Calculated properties

When the aqueous cleavage of the Si-O bond of Si(OH)3-OPO(OH)2 (a cluster model of phosphosilicate glass) by HF with H3PO4 (associative reaction path, 1 M etchant as a preformed complex, 3 added explicit waters) is calculated with LC-ωPBE-D3(BJ)/SMD//B3LYP-D4 (remark: this method missed its lab check), the free energy of the pre-reaction complex with respect to the isolated reactants at 25 °C is -9.4 kJ mol⁻¹, the ΔG‡(TS1) relative to separated reactants (Si–F formation + 2 H transfers, 25 °C) is 33.4 kJ mol⁻¹, the G_rel of the intermediate (adduct, 25 °C, separated reactants as reference) is -9.7 kJ mol⁻¹, the ΔG_TS2 relative to the free reactants (Si-O breaking, T = 25 °C) is -1.7 kJ mol⁻¹ and the Gibbs free energy change from the separated reactants to the product complex at 25 °C is -23.0 kJ mol⁻¹. When aqueous Ta–O hydrolysis (cluster: TaO(OH)2-OTaO(OH)2, model for: Ta2O5, reagent: H2O, assisting species: NH3) (3 additional explicit water molecules, 1 M etchant, hydrolysis) is calculated with ωB97M-V/C-PCM//B3LYP-D4 (remark: this method missed its lab check; includes the metal's uptake of water; the metal may hold too few waters; forms with a further bridge, which can be much lower, were left out), the free energy of the pre-reaction complex with respect to the isolated reactants at 25 °C is -171.6 kJ mol⁻¹ and the Gibbs free energy change from the separated reactants to the product complex at 25 °C is -90.9 kJ mol⁻¹. When Si nitride Si-N bond cleavage by H2PO4⁻ (Si(NHSiH3)F2-NHSiH3 cluster, aqueous phase) (3 additional explicit water molecules, 1 M etchant, associative mechanism) is calculated with ωB97M-V/C-PCM//B3LYP-D4 (remark: this method missed its lab check), the free energy of the pre-reaction complex with respect to the isolated reactants at 25 °C is 12.1 kJ mol⁻¹, the free energy of the Si–O bond-forming transition state TS1 relative to the isolated reactants at 25 °C is 33.2 kJ mol⁻¹, the relative Gibbs energy of intermediate 1 (adduct, 25 °C, separated reactants = 0) is -5.4 kJ mol⁻¹, the G(TS2, 2 H transfers) − G(separated reactants) at 25 °C is 29.0 kJ mol⁻¹, the Gibbs free energy change from the separated reactants to the second intermediate, an adduct, at 25 °C is -2.1 kJ mol⁻¹ and the relative Gibbs energy of TS3 (Si-N scission, 25 °C, separated reactants = 0) is 4.8 kJ mol⁻¹. When the aqueous cleavage of the Si-Si bond of Si(OH)3-Si(SiH3)3 (a cluster model of silicon) by water (3 further explicit waters, in pure water, associative path) is calculated with ωB97M-V/C-PCM//B3LYP-D4 (remark: this method missed its lab check), the free energy of the pre-reaction complex with respect to the isolated reactants at 25 °C is 16.6 kJ mol⁻¹, the relative Gibbs energy of intermediate 1 (adduct, 25 °C, separated reactants = 0) is 59.6 kJ mol⁻¹, the G_TS2 − ΣG(isolated reactants) at 25 °C (cleavage of the Si–Si bond and transfer of H) is 72.1 kJ mol⁻¹, the Gibbs free energy of the second intermediate (bond cleaved, new group on the central atom) relative to the separated reactants at 25 °C is 55.6 kJ mol⁻¹, the free energy of the third transition state (2 hydrogen transfers) relative to the isolated reactants at 25 °C is 57.0 kJ mol⁻¹ and the Gibbs free energy change from the separated reactants to the product complex at 25 °C is -80.0 kJ mol⁻¹. We ran ωB97M-V/SMD//B3LYP-D4 on the acid hydrolysis of the Si–F bond in Si(SiH3)3–F (a cluster model of halogen-etched silicon) by H3O⁺ in aqueous solution (with 2 extra water molecules treated explicitly, 1 mol L⁻¹ etchant, direct pathway involving no adduct) (remark: this method missed its lab check; probably too high, as the hydronium must stay beside the bond) and found that its free energy of the pre-reaction complex with respect to the isolated reactants at 25 °C is 32.3 kJ mol⁻¹, its transition-state free energy relative to infinitely separated reactants at 25 °C (Si–O bond forms as Si–F bond breaks, with H transfer) is 76.3 kJ mol⁻¹ and its Gibbs free energy change from the separated reactants to the product complex at 25 °C is 68.3 kJ mol⁻¹. When the aqueous-phase reaction of H2O2 with the scandium silicate model cluster Sc(OH)2(H2O)–OSi(OH)3 that breaks the Sc–O bond but preserves the O–O bond (1 M etchant, 3 more waters treated explicitly, bond from the metal to the incoming group forms first) is calculated with ωB97M-V/SMD//B3LYP-D4 (remark: this method missed its lab check; includes the metal's uptake of water; the metal may hold too few waters; forms with a further bridge, which can be much lower, were left out), the free energy of the pre-reaction complex with respect to the isolated reactants at 25 °C is -52.7 kJ mol⁻¹, the free energy of the Sc–O bond-forming transition state TS1 relative to the isolated reactants at 25 °C is -19.0 kJ mol⁻¹, the G_rel of the 1st intermediate (intact bond, new metal-bound group other than H2O, T = 25 °C, referenced to separated reactants) is -39.6 kJ mol⁻¹, the G(TS2, 2 H transfers) − G(separated reactants) at 25 °C is -18.5 kJ mol⁻¹, the G(INT2) − G(separated reactants) at 25 °C (bond intact, new non-aqua ligand on the metal) is -55.2 kJ mol⁻¹ and the free energy of the third transition state (2 hydrogen transfers) relative to the isolated reactants at 25 °C is -19.9 kJ mol⁻¹. We ran DLPNO-CCSD(T)/CBS//B3LYP-D4 plus ωB97M-V/SMD solvation on the cleavage of the Si–N bond of the silicon nitride cluster model Si(NH2)2(OH)-NHSiH3 by HF in aqueous solution (no explicit water beyond the model, etchant concentration 1 mol·L⁻¹, associative mechanism) (remark: this method missed its lab check) and found that its free energy of the pre-reaction complex with respect to the isolated reactants at 25 °C is -1.5 kJ mol⁻¹, its free energy of the Si–F bond-forming transition state TS1 relative to the isolated reactants at 25 °C is 21.3 kJ mol⁻¹, its relative Gibbs energy of intermediate 1 (adduct, 25 °C, separated reactants = 0) is -71.4 kJ mol⁻¹, its relative Gibbs energy of TS2 (hydrogen transfer, 25 °C, separated reactants as zero) is 47.3 kJ mol⁻¹, its Gibbs free energy change from the separated reactants to the second intermediate, an adduct, at 25 °C is -6.4 kJ mol⁻¹ and its relative Gibbs energy of TS3 (Si-N scission, 25 °C, separated reactants = 0) is 1.6 kJ mol⁻¹. We ran PBE0-D3(BJ)/SMD//B3LYP-D4 on the Ge-Ge bond oxidation of GeH2(OH)-GeH3 (germanium cluster model) by H2O2 with HF in aqueous solution (3 extra waters included explicitly, relative to the preassociated etchant at 1 M, multistep oxidation path) (remark: this method missed its lab check) and found that its free energy of the pre-reaction complex with respect to the isolated reactants at 25 °C is 12.1 kJ mol⁻¹, its G_rel of the intermediate (adduct, 25 °C, separated reactants as reference) is 26.4 kJ mol⁻¹, its Gibbs energy of the second transition state relative to the separated reactants (Ge-F forms, Ge-O forms, Ge-Ge breaks, O-O breaks and H transfer, 25 °C) is 109.6 kJ/mol and its Gibbs free energy change from the separated reactants to the product complex at 25 °C is -355.3 kJ mol⁻¹. We ran ωB97M-V/SMD//B3LYP-D4 on the SiF3-CH2NH2 cluster (modelling a low-k film, as deposited or after a plasma) undergoing H3O⁺-assisted hydrolysis of its Si-C bond in water (3 additional explicit water molecules, 1 M etchant, associative mechanism) (remark: this method missed its lab check) and found that its free energy of the pre-reaction complex with respect to the isolated reactants at 25 °C is -14.8 kJ mol⁻¹, its Gibbs energy of the first transition state relative to the separated reactants (2 Si-O bonds form, 25 °C) is 0.3 kJ/mol, its G_rel of the intermediate (adduct, 25 °C, separated reactants as reference) is -34.4 kJ mol⁻¹, its G_rel(TS2) at 25 °C (Si–C bond rupture and H transfer, separated reactants = 0) is 84.4 kJ mol⁻¹ and its Gibbs free energy change from the separated reactants to the product complex at 25 °C is -138.7 kJ mol⁻¹. When the aqueous cleavage of the Si-O bond of SiF3-OAs(OH)2 (a cluster model of arsenic-doped oxide) by water (helped by H3PO4) (3 further explicit waters, etchant at 1 mol/L, associative path) is calculated with LC-ωPBE-D3(BJ)/SMD//B3LYP-D4 (remark: this method missed its lab check), the free energy of the pre-reaction complex with respect to the isolated reactants at 25 °C is 15.2 kJ mol⁻¹. When aqueous acid hydrolysis (H3O⁺) of the Si-O bond joining Si(CH2CH2CF3)(CH3)2 and OSiH3 in a silylated-oxide or low-k-film cluster model (3 additional explicit water molecules, 1 M etchant, associative mechanism) is calculated with ωB97M-V/SMD//B3LYP-D4 (remark: this method missed its lab check; probably too high, as the hydronium must stay beside the bond), the free energy of the pre-reaction complex with respect to the isolated reactants at 25 °C is 40.8 kJ mol⁻¹, the Gibbs free energy of the first transition state (Si-O bond formation and H transfer) relative to the separated reactants at 25 °C is 97.6 kJ mol⁻¹, the G_rel of the intermediate (adduct, 25 °C, separated reactants as reference) is 95.9 kJ mol⁻¹ and the Gibbs free energy change from the separated reactants to the product complex at 25 °C is 53.5 kJ mol⁻¹. When the oxidative attack of H2O2 on the Ga–P bond of the Ga(OH)2(H2O)–PH2 cluster model of GaP in water (stepwise oxidative pathway, 1 M etchant, 4 added explicit waters) is calculated with ωB97M-V/SMD//B3LYP-D4 (remark: this method missed its lab check; includes the metal's uptake of water; the metal may hold too few waters), the free energy of the pre-reaction complex with respect to the isolated reactants at 25 °C is -6.1 kJ mol⁻¹, the ΔG‡(TS1) relative to separated reactants (Ga–O formation + 2 H transfers, 25 °C) is 35.4 kJ mol⁻¹, the G_rel of the 1st intermediate (intact bond, new metal-bound group other than H2O, T = 25 °C, referenced to separated reactants) is -1.4 kJ mol⁻¹, the G(TS2, 2 H transfers) − G(separated reactants) at 25 °C is 69.3 kJ mol⁻¹, the G(INT2) − G(separated reactants) at 25 °C (bond intact, new non-aqua ligand on the metal) is 12.7 kJ mol⁻¹ and the Gibbs free energy change from the separated reactants to the product complex at 25 °C is -350.8 kJ mol⁻¹.